{"formula": "RuSi (ruthenium monosilicide)", "sg": "Pm-3m", "case": "Cl bound to the Si vacancy, 8 Ru and 6 Si around the chlorine atom", "xc": "PBEsol on rescaled r2SCAN geometries", "remark": "not checked against measurements; the small cell strains the interstitial, raising its energy", "Eb of interstitial Cl to the vacancy (no ZPE, Eb > 0 for attraction) [eV]": 5.45, "energy released when the vacancy captures an interstitial Cl atom (positive if exothermic, with r²SCAN zero-point correction) [eV]": 5.46}
{"formula": "Cu (copper)", "sg": "Fm-3m", "case": "vacancy-trapped chlorine, chlorine with 12 Cu in its first coordination shell", "xc": "r2SCAN+rVV10 on rescaled r2SCAN geometries", "remark": "not checked against measurements; the small cell strains the interstitial, raising its energy", "Eb of interstitial Cl to the vacancy (no ZPE, Eb > 0 for attraction) [eV]": 3.79, "energy released when the vacancy captures an interstitial Cl atom (positive if exothermic, with r²SCAN zero-point correction) [eV]": 3.83}
{"formula": "Pd", "sg": "Fm-3m", "case": "Cl trapped at a vacancy, Cl next to 12 Pd", "xc": "PBEsol on rescaled r2SCAN geometries", "remark": "not checked against measurements; run without spin, though r2SCAN would give the crystal moments", "Eb of interstitial Cl to the vacancy (no ZPE, Eb > 0 for attraction) [eV]": 3.40, "energy released when the vacancy captures an interstitial Cl atom (positive if exothermic, with r²SCAN zero-point correction) [eV]": 3.44}
{"formula": "AuAl2 (purple gold)", "sg": "Fm-3m", "case": "Cl bound to the Al vacancy, 4 Au and 6 Al around the chlorine atom", "xc": "RPBE on rescaled r2SCAN geometries", "remark": "not checked against measurements", "Eb of interstitial Cl to the vacancy (no ZPE, Eb > 0 for attraction) [eV]": 2.03, "energy released when the vacancy captures an interstitial Cl atom (positive if exothermic, with r²SCAN zero-point correction) [eV]": 2.03}